Calculated properties

HfPb2 (Cmcm); LAK; density of states within about 0.4 eV of the Fermi level 0.405 states/eV per atom
As1 Ge2 P1 (Amm2), (1+1) SL; SOGGA; density of states within about 0.4 eV of the Fermi level 0.254 states/eV per atom
full-Heusler Co2MnSi; LDA; density of states within about 0.4 eV of the Fermi level 0.469 states/eV per atom; spin polarisation near the Fermi level 32.30 %; largest spin moment on one atom 2.789 μB [experiment: ordered moment = 3.57 μB (Heusler, for Mn)]
Pb1 Pt2 Y1 (P63/mmc); SCAN; density of states within about 0.4 eV of the Fermi level 0.459 states/eV per atom
Al1 Mo4 N2 Ru1 (P-6m2), (2+2) SL; r2SCAN; density of states within about 0.4 eV of the Fermi level 0.644 states/eV per atom
Au1 Cd1 Y1 (P4/mmm); OFR2; density of states within about 0.4 eV of the Fermi level 0.432 states/eV per atom
Al1 Ni1 Tc1 Ti1 (F-43m); mBEEF (remark: doubtful: the average over energy may be far from the value at the Fermi level itself, and can even change the other way); density of states within about 0.4 eV of the Fermi level 0.278 states/eV per atom
Co3 Ni1 Sr4 (Pmm2); PBEsol; density of states within about 0.4 eV of the Fermi level 1.083 states/eV per atom; spin polarisation near the Fermi level -43.01 %; largest spin moment on one atom 0.923 μB